Computed values

With rev-vdW-DF2//r2SCAN+rVV10, we obtain for the reaction [O]* + Mo(NMe2)4 → NMe2* + [O]Mo(NMe2)3 (Mo(NMe2)4 = tetrakis(dimethylamido)molybdenum) at a full inhibitor layer of acetic acid (bound by AcOH → C2H3O* + O* + ½ H2; 3.9 per nm²) on clean Mo(110) (surface cell area 1.54 nm²) (remark: not checked against measurements) a ΔE_rxn (separated reactants → separated products) of 0.73 eV. With rev-vdW-DF2//r2SCAN+rVV10, we obtain for the reaction MoO2Cl2 → MoO2Cl* + Cl* at a full inhibitor layer of 3-hexyne (bound by hexyne → C6H9* + ½ H2; 3.2 per nm²) on bare Ru(0001) (1.57 nm² cell) (remark: not checked against measurements) an adsorbed-product state energy with respect to the isolated reactants of 0.29 eV. Calculations on the reaction Al-O + NH3 → Al-NH2 + H-O of one molecule with one Al-O bond in vitreous Al2O3 (one typical site: 1.91 Å bond, attacked Al with 5 O neighbors, leaving O with 4 Al neighbors, angles to the bond 91°, 92° and 156°) with rev-vdW-DF2 on r2SCAN+rVV10 geometries (remark: the same calculation in r2SCAN+rVV10 missed its lab check on reaction energies; a learned potential made the glass; other bonds change too; the search is unsure in glasses with a metal; the attacked bond doesn't fully break) yield a net reaction energy E_rxn (reference: molecule in vacuum and empty glass matrix, negative values favorable) of 2.68 eV. With rev-vdW-DF2//r2SCAN+rVV10, we obtain for the reaction O-H* + Hf(MeCp)2Me(OMe) → O-Hf(MeCp)2(OMe)* + CH4 (Hf(MeCp)2Me(OMe) = methoxo(methyl)bis(methylcyclopentadienyl)hafnium) at a full inhibitor layer of (dimethylamino)trimethylsilane (bound by SiMe3(NMe2) + H* → SiC3H9* + C2H7N; 2.5 per nm²), less one molecule per cell, on amorphous HfO2 surface with an OH density of 6.7 nm⁻² (surface cell area 1.19 nm²) (remark: not checked against measurements; a spectator ligand has slipped on or left its metal; one patch of a glass that a learned potential made; the separated products may be too high) a ΔE_rxn (separated reactants → separated products) of -0.92 eV. Calculations on SiH4* → SiH3* + H* on Si-terminated C54-TiSi2(111) with 8.8 Br/nm² preadsorbed (supercell area of 1.36 nm²) with r2SCAN+rVV10//rev-vdW-DF2 (remark: not checked against measurements; the surface itself rearranges; the layer rearranges into a lower form than its reference; an adsorbed state may be short-lived; the layer has a lower arrangement that the search missed; the search may have missed a lower arrangement of the layer; may include a further rebuilding of the surface; the layer is metastable) yield a reaction energy for separately adsorbed reactants and products of 0.41 eV. With optB88-vdW//rev-vdW-DF2, we obtain for the reaction NiO(Cp)* → NiO* + (Cp)* on Ni(111) (remark: this method puts whole depositions too far uphill) a reaction energy for separately adsorbed reactants and products of 0.24 eV. Calculations on the reaction Al(hfac)(CH3)2* → Al(hfac)(CH3)* + CH3* on Rh(111) (hfac: hexafluoroacetylacetonate) with rev-vdW-DF2 (remark: this method puts whole depositions too far uphill; a bond is so stretched that an adsorbate may be little more than its pieces) yield a reaction energy for separately adsorbed reactants and products of -0.40 eV. Calculations on the reaction O-H* + HfCpCl3 → O-Hf(C5H5)Cl2* + HCl (HfCpCl3 = trichloro(cyclopentadienyl)hafnium) on amorphous TiO2 with 4.1 OH per nm² (1.46 nm² cell) with ωB97M-V//r2SCAN+rVV10 (remark: not checked against measurements; one patch of a glass that a learned potential made) yield an adsorbed-product state energy with respect to the isolated reactants of -1.41 eV, a ΔE_rxn (separated reactants → separated products) of -0.85 eV and a desorption energy of the gaseous by-product of 0.56 eV. Calculations on the reaction cyclo[C(O)CCCHCHCHCHCH]* → CCCHCHCHCHCHCO* on Cu(111) with rev-vdW-DF2 (remark: not checked against measurements) yield a reaction energy for separately adsorbed reactants and products of 0.29 eV. With r2SCAN+rVV10, we obtain for the reaction SiH3CH3(g) → SiH2CH3* + H* (dissociative adsorption; SiH2CH3 goes to the Ga atom and H to the Ge atom) at the two atoms of one dimer (bare Ge and bare Ga) on clean Ge(001)-2×1 (2.56 nm² cell) (remark: not checked against measurements; one fragment hasn't reached its own site; other bonds change too) a product energy referenced to the separated reactants of -0.04 eV. With r2SCAN+rVV10//rev-vdW-DF2, we obtain for SiN(CH3)2* → N(CH3)2* + Si* on W(110) (remark: not checked against measurements) a reaction energy for separately adsorbed reactants and products of -0.37 eV. Calculations on the reaction SiH3N(CH3)2* → N(CH3)2* + SiH3* on Si-terminated ZrSi2(021) (axes c < a < b) with optB88-vdW//rev-vdW-DF2 (remark: not checked against measurements) yield a reaction energy for separately adsorbed reactants and products of -1.23 eV.